Computed values

| Formula | Symmetry | Theory | Result |
|---|---|---|---|
| BaVF4 | No. 63 | r2SCAN+U | elastic constant (C11) 159 GPa; elastic constant (C12) 15.3 GPa; elastic constant (C13) 45.4 GPa; elastic constant (C22) 50.5 GPa; elastic constant (C23) 37.7 GPa; elastic constant (C33) 101 GPa |
| HfZrTiIn | P4/nmm | r2SCAN | bulk modulus 97 GPa |